Simulation summary

gaseous WOCl4(SMe2)⁻ (doublet, anion of: tetrachloro(dimethyl sulfide)oxotungsten) was studied in ωB97X-D3(BJ), where its Hirshfeld spin population ρ_spin(O) equals -0.04, its minimum Cl atomic spin population (Hirshfeld) equals 0.05, its highest Hirshfeld atomic spin density on any Cl atom equals 0.06 and its Hirshfeld spin population on the dimethyl sulfide ligand equals 0.01.
gaseous WOCl4(NCMe)⁺ (doublet, cation of: (acetonitrile)tetrachlorooxotungsten) was studied in ωB97X-D3(BJ), where its Hirshfeld spin population ρ_spin(O) equals 0.00, its minimum Cl atomic spin population (Hirshfeld) equals 0.00, its highest Hirshfeld atomic spin density on any Cl atom equals 0.50 and its Hirshfeld spin population on the acetonitrile ligand equals 0.00.